DFT-PBEsol gives Ti4MoIr3 in I4/mmm a c33 of 402.9 GPa, a c44 of 100.5 GPa, a ν_VRH of 0.342, a speed of sound (longitudinal, polycrystalline) of 5.334 km s⁻¹, an isotropic aggregate V_S of 2.612 km s⁻¹ and a Debye temperature (elastic) of 357.0 K.

DFT-PBEsol predicts that C4 Nb1 Si1 Ti2 in No. 156 has a c33 of 314.2 GPa, a c44 of 44.85 GPa, a ν_VRH of 0.343, a speed of sound (longitudinal, polycrystalline) of 7.845 km s⁻¹, an isotropic aggregate V_S of 3.831 km s⁻¹ and a Debye temperature (elastic) of 553.1 K.

DFT-HSE06 gives Ge2 Ni1 Ru1 Sr1 in No. 119 a c33 of 88.91 GPa, a c44 of 66.89 GPa, a ν_VRH of 0.212, a speed of sound (longitudinal, polycrystalline) of 4.806 km s⁻¹, an isotropic aggregate V_S of 2.906 km s⁻¹ and a Debye temperature (elastic) of 362.4 K.

DFT-PBEsol predicts that Ag1 Al5 Ti1 in No. 123 has a c33 of 116.2 GPa, a c44 of 63.79 GPa, a ν_VRH of 0.281, a speed of sound (longitudinal, polycrystalline) of 6.347 km s⁻¹, an isotropic aggregate V_S of 3.503 km s⁻¹ and a Debye temperature (elastic) of 453.7 K.

DFT-PBEsol predicts that La1 Pd4 Rh2 in No. 139 has a c33 of 291.0 GPa, a c44 of 53.91 GPa, a ν_VRH of 0.359, a speed of sound (longitudinal, polycrystalline) of 4.727 km s⁻¹, an isotropic aggregate V_S of 2.216 km s⁻¹ and a Debye temperature (elastic) of 291.2 K.

DFT-r2SCAN predicts that W2Co3Cu in R-3m (remark: doubtful: the cells may be in different spin or electronic states, so their differences needn't come from the stated change) has a c33 of 392.6 GPa and a c44 of 82.39 GPa.

rVV10 gives WNbS3Te in P3m1 a c33 of 66.06 GPa, a c44 of 8.95 GPa and a ν_VRH of 0.281.

DFT-PBEsol gives Bi1 Na1 Se1 Te1 in No. 160 a c33 of 43.29 GPa, a c44 of 19.17 GPa, a ν_VRH of 0.261, a speed of sound (longitudinal, polycrystalline) of 3.055 km s⁻¹, an isotropic aggregate V_S of 1.738 km s⁻¹ and a Debye temperature (elastic) of 186.9 K.

DFT-PBEsol predicts that LaScP in I4/mmm has a c33 of 123.2 GPa, a c44 of 23.23 GPa, a ν_VRH of 0.321, a speed of sound (longitudinal, polycrystalline) of 4.679 km s⁻¹, an isotropic aggregate V_S of 2.401 km s⁻¹ and a Debye temperature (elastic) of 283.2 K.

DFT-PBEsol gives C6 Hf2 Ta3 V1 in No. 156 a c33 of 544.0 GPa, a c44 of 244.1 GPa, a ν_VRH of 0.212, a speed of sound (longitudinal, polycrystalline) of 6.785 km s⁻¹, an isotropic aggregate V_S of 4.102 km s⁻¹ and a Debye temperature (elastic) of 607.4 K.

DFT-HSE06 gives Ca1 In1 La1 Zn3 in No. 156 a c33 of 47.70 GPa, a c44 of 24.78 GPa, a ν_VRH of 0.252, a speed of sound (longitudinal, polycrystalline) of 3.752 km s⁻¹, an isotropic aggregate V_S of 2.160 km s⁻¹ and a Debye temperature (elastic) of 245.9 K.

DFT-HSE06 predicts that Ba1 Ge1 Rh1 Si2 in No. 107 has a c33 of 138.0 GPa, a c44 of 50.64 GPa, a ν_VRH of 0.318, a speed of sound (longitudinal, polycrystalline) of 4.831 km s⁻¹, an isotropic aggregate V_S of 2.496 km s⁻¹ and a Debye temperature (elastic) of 308.0 K.

HSE12 predicts that Al3 Cu1 Ru2 in No. 123 has a c33 of 329.5 GPa, a c44 of 104.7 GPa, a ν_VRH of 0.242, a speed of sound (longitudinal, polycrystalline) of 6.740 km s⁻¹, an isotropic aggregate V_S of 3.932 km s⁻¹ and a Debye temperature (elastic) of 550.1 K.

DFT-PBEsol predicts that Ag1 Cu5 Pt2 in No. 139 has a c33 of 212.1 GPa, a c44 of 93.36 GPa, a ν_VRH of 0.358, a speed of sound (longitudinal, polycrystalline) of 4.534 km s⁻¹, an isotropic aggregate V_S of 2.130 km s⁻¹ and a Debye temperature (elastic) of 303.5 K.

DFT-PBEsol predicts that Ag1 Au2 Mg3 in No. 123 has a c33 of 103.0 GPa, a c44 of 58.13 GPa, an isotropically averaged Drude plasma energy of 8.000 eV, a ħω_p,ab of 8.113 eV, a bare c-axis plasma frequency ω_p,c of 7.769 eV and a ρ_0λ averaged over transport directions of 9.772 10⁻¹⁶ Ω m².

DFT-HSE06 predicts that RuPt4 in I4/m has a c33 of 414.2 GPa, a c44 of 132.1 GPa, a ν_VRH of 0.331, a speed of sound (longitudinal, polycrystalline) of 4.726 km s⁻¹, an isotropic aggregate V_S of 2.376 km s⁻¹ and a Debye temperature (elastic) of 323.7 K.

DFT-HSE06 gives Ta3HfW2 in P4/mmm a c33 of 287.1 GPa, a c44 of 51.88 GPa, a ν_VRH of 0.366, a speed of sound (longitudinal, polycrystalline) of 4.076 km s⁻¹, an isotropic aggregate V_S of 1.873 km s⁻¹ and a Debye temperature (elastic) of 240.1 K.

DFT-HSE06 predicts that Ca2Ni3 in P-3m1 has a c33 of 54.30 GPa, a c44 of 8.04 GPa and a ν_VRH of 0.286.

DFT (LDA) gives Ba2 Ge1 In3 in No. 166 a c33 of 72.41 GPa, a c44 of 28.97 GPa, a ν_VRH of 0.231, a speed of sound (longitudinal, polycrystalline) of 3.451 km s⁻¹, an isotropic aggregate V_S of 2.041 km s⁻¹ and a Debye temperature (elastic) of 223.4 K.

rev-vdW-DF2 gives H1 Sb1 Si1 in No. 160 a c33 of 9.78 GPa, a c44 of 8.74 GPa and a ν_VRH of 0.197.

DFT-PBEsol predicts that C6 Mo1 Ta2 V3 in No. 99 has a c33 of 671.1 GPa, a c44 of 167.0 GPa, a ν_VRH of 0.231, a speed of sound (longitudinal, polycrystalline) of 7.970 km s⁻¹, an isotropic aggregate V_S of 4.716 km s⁻¹ and a Debye temperature (elastic) of 725.4 K.

DFT-PBEsol gives Al3 Sc2 Zn1 in No. 166 a c33 of 190.7 GPa, a c44 of 66.81 GPa, an isotropically averaged Drude plasma energy of 4.266 eV, a bare c-axis plasma frequency ω_p,c of 4.488 eV, a ρ_0λ averaged over transport directions of 11.83 10⁻¹⁶ Ω m² and an in-plane ρ_0 × λ (⊥ c) of 13.07 10⁻¹⁶ Ω m².

DFT-PBEsol predicts that CaZrCu2 in P4/mmm has a c33 of 133.2 GPa, a c44 of 30.87 GPa, an isotropically averaged Drude plasma energy of 4.068 eV, a ħω_p,ab of 4.709 eV, a ρ_0λ averaged over transport directions of 11.35 10⁻¹⁶ Ω m² and an in-plane ρ_0 × λ (⊥ c) of 8.570 10⁻¹⁶ Ω m².

rVV10 predicts that At2 Zn1 in No. 137 has a c33 of 22.42 GPa, a c44 of 9.51 GPa and a ν_VRH of 0.312.